Computed values

At the PBEsol on HSE06 geometries level, the N_O-Sc_Zr complex in monoclinic ZrO₂ (charge +1, spin 1/2, on the O site with 3 Zr at a mean 2.09 Å, about C1 symmetry, nucleus: Zr with 7 O at 2.04 to 2.29 Å, 3.11 Å from the atom with the most spin) shows a quadrupole coupling eQVzz/h of ⁹¹Zr of -35.8 MHz and a net spin on the atom (in its Voronoi cell) of 0.015 electrons.